DFT results

* Cs8VAs14O3F (space group P1): r²SCAN+rVV10 average volume per atom 33.2 Å3/atom